DFT results

Crystal, Space group, Case, Functional, Remark, Formation enthalpy [eV]
Ga2Al2GeO8, C2/m, "neutral O interstitial, 39-atom cell, from the pure elements", r²SCAN+D3(BJ), doubtful: it includes the strain energy of another functional's geometry, 2.5
tetragonal HfTa2C3, No. 139, "neutral Hf_Ta defect, 30-site supercell, all Δμ = 0 relative to the elemental phases", DFT (r2SCAN), -, -1.1
hexagonal WN, No. 194, "neutral H_i defect, supercell size: 36 atoms, chemical potential limit: N-rich", DFT-PBEsol, -, 1.9
CuPt-ordered GaP0.5As0.5, No. 160, "neutral V_P defect, 28-site supercell, all Δμ = 0 relative to the elemental phases", SevenNet-l3i5 (machine-learned potential), -, 2.7
tetragonal Ba2SrTi3O9, No. 99, "neutral V_Ba defect (site 2 of 2), 30-site supercell, all Δμ = 0 relative to the elemental phases", DFT (LDA), doubtful: it includes the strain energy of another functional's geometry, 9.5
ZrTe5, -, "neutral Te vacancy (next to 1 Te and 2 Zr) in a sheet, 36-atom cell, Zr-rich", DFT-PBE, -, 0.2
α-LiSiNO, -, "neutral Li_i defect, 32-site supercell, all Δμ = 0 relative to the elemental phases", LAK, doubtful: it includes the strain energy of another functional's geometry, 3.2
Nb2AlC MAX phase, P63/mmc, "neutral C vacancy, 32-atom cell, from the pure elements", DFT-PBE, -, 2.5